Computed values

DFT-r2SCAN gives Zr2HfCa3As6 (C2/m, monoclinic) an elastic shear modulus of 52.4 GPa, a tensile modulus of 128 GPa, a Poisson's ratio of 0.22, a volumetric mass density of 5.60 g cm⁻³, a bulk modulus of 77.3 GPa and a universal elastic anisotropy index of 0.59.
DFT-r2SCAN gives Fe3Ca3N5 (P-1, triclinic) an elastic shear modulus of 51.0 GPa, a tensile modulus of 132 GPa, a Poisson's ratio of 0.30, a volumetric mass density of 4.07 g cm⁻³, a bulk modulus of 109 GPa and a universal elastic anisotropy index of 0.91.
DFT-r2SCAN predicts that Ga2IrMgBa (P4/mmm, tetragonal) has an elastic shear modulus of 41.3 GPa, a tensile modulus of 104 GPa, a Poisson's ratio of 0.27, a volumetric mass density of 6.92 g cm⁻³, a bulk modulus of 73.5 GPa and a universal elastic anisotropy index of 2.5.
DFT-r2SCAN gives ScCuBaSeS2 (Cmcm, orthorhombic) an elastic shear modulus of 19.2 GPa, a tensile modulus of 51.7 GPa, a Poisson's ratio of 0.35, a volumetric mass density of 4.76 g cm⁻³, a bulk modulus of 57.1 GPa and a universal elastic anisotropy index of 27.
DFT-r2SCAN gives DyCoC6N6 (P6_3/mmc, hexagonal) an elastic shear modulus of 16.0 GPa, a tensile modulus of 43.8 GPa, a Poisson's ratio of 0.37, a volumetric mass density of 2.03 g cm⁻³, a bulk modulus of 55.5 GPa and a universal elastic anisotropy index of 4.9.
DFT-r2SCAN predicts that AlCuHf (Imma, orthorhombic) has an elastic shear modulus of 85.0 GPa, a tensile modulus of 211 GPa, a Poisson's ratio of 0.24, a volumetric mass density of 9.43 g cm⁻³, a bulk modulus of 136 GPa and a universal elastic anisotropy index of 0.02.
r²SCAN+U predicts that FeMg14CaO16 (Pmmm, orthorhombic) has an elastic shear modulus of 122 GPa, a tensile modulus of 291 GPa, a Poisson's ratio of 0.20, a volumetric mass density of 3.70 g cm⁻³, a bulk modulus of 161 GPa and a universal elastic anisotropy index of 0.10.
DFT-r2SCAN predicts that AgZnCr4Se8 (F-43m) has an elastic shear modulus of 21.6 GPa, a tensile modulus of 59.2 GPa, a Poisson's ratio of 0.37, a volumetric mass density of 5.64 g cm⁻³, a bulk modulus of 74.6 GPa and a universal elastic anisotropy index of 0.09.